Calculated properties

formula	space group	case	method	remark	N↑ − N↓ in the atom's Voronoi cell [electrons]
Si (silicon)	-	Fᵢ-Pt_Si, charge 0, spin 1/2, about Cs symmetry, nucleus: F with 2 Si at 1.72 to 1.85 Å, part of the defect, 3.04 Å from the atom with the most spin	DD-PBE0 on HSE06 geometries	sensitive to the k-mesh	0.003
polar orthorhombic hafnia	No. 29	F_O, charge 0, spin 1/2, on the O site with 3 Hf at a mean 2.10 Å, about C1 symmetry, nucleus: Hf with 6 O at 2.06 to 2.38 Å and 1 F at 2.19 Å, with the most spin	PBEsol on HSE06 geometries	this charge is never the stable one; the electron may be partly the host's own	0.233
4H-SiC	P63mc	Si on C's site, 4H polytype, charge +1, spin 1/2, on the quasi-cubic site of C, about C1 symmetry, nucleus: Si with 4 Si at 2.16 to 2.22 Å, part of the defect and with the most spin	DD-PBE0 on HSE06 geometries	-	0.233